formula; case; method; remark; result
amorphous HfO2 with 6.7 OH per nm²; reaction O-H* + AlMe2(OiPr) → O-AlMe(OiPr)* + CH4 (AlMe2(OiPr) = isopropoxodimethylaluminium), 1.19 nm² cell, gas at 10 Pa; transition-state theory on r2SCAN+rVV10; "this method missed its lab check on sticking probabilities; includes a rearrangement of the surface; one patch of a glass that a learned potential made; with estimated vibrations"; "lg(A/s⁻¹) for the forward reaction of the adsorbed reactant, T = 250 °C 12.8; log10(k/s⁻¹) from the adsorbed state at 250 °C 5.0"
C dangling bond (backed by three Si, a C adatom over a second-layer C) near the interface of SiO2 on the polar faces of 4H-SiC (model 2); 0.4 Å into the amorphous SiO2 from interface 1, the Si face (0001) of 4H-SiC against SiO2; HISS; "one site in one model; shallow levels aren't counted"; "stable charge state at the VBM of 4H-SiC 1 e; stable charge state at the CBM of 4H-SiC 0.00 e"
Si(110):H; band of the Si-H stretch of SiH bonded to Ge and two Si (one mode per cell) at the reacting site before the step H* + H* → H2(g) (at two bonded surface atoms (Ge-H and Ge-H)), 1.3 nm² per periodic cell; DFT (PBEsol); "not checked against measurements; rough, from few k-points"; integrated IR absorption intensity per cell, summed over both in-plane polarisations 64 km/mol
an adlayer of CH2CHCH2 on Ru(0001); 1.02 nm² cell; rev-vdW-DF2; -; "average formation energy per adsorbate at a coverage of 1.0 nm⁻², relative to gas-phase CH4 and H2 1.60 eV; average formation energy per adsorbate at a coverage of 2.0 nm⁻², relative to gas-phase CH4 and H2 1.68 eV; average formation energy per adsorbate at a coverage of 2.9 nm⁻², relative to gas-phase CH4 and H2 1.74 eV; average formation energy per adsorbate at a coverage of 3.9 nm⁻², relative to gas-phase CH4 and H2 1.78 eV; average formation energy per adsorbate at a coverage of 4.9 nm⁻², relative to gas-phase CH4 and H2 2.20 eV; average formation energy per adsorbate at a coverage of 5.9 nm⁻², relative to gas-phase CH4 and H2 2.58 eV"